Calculations on orthorhombic ordered Si0.5Ge0.5 (Imm2) (using the SiSn cell parameters) with GGA-PBE yield a modulus of rigidity (Hill average) of 30.48 GPa, a Hill Young's modulus EH of 55.88 GPa, a longitudinal wave velocity of the polycrystalline aggregate of 4.459 km/s, a transverse sound velocity vt of the polycrystalline aggregate of 3.272 km/s and a Debye temperature from elastic constants of 340.3 K.

Calculations on orthorhombic Zn2Cd3Mg3O8 (Pmm2) (-1.5% (001) biaxial strain) with GGA-PBE yield a directionally averaged hole effective mass (harmonic mean) of 2.122 m_0, a total energy per atom referenced to zero strain of 4.133 meV per atom and a direction-averaged in-plane stress σip (positive for tension) of -3.746 GPa.

With HSE06@PBE, we obtain for rhombohedral AsIn3O6 (R3) a calculated VBM–CBM gap of 2.76 eV.

With GGA-PBE, we obtain for AlScO3 perovskite (remark: without LO-TO splitting) a highest phonon wavenumber at q = 0 (without LO–TO splitting) of 691 cm⁻¹.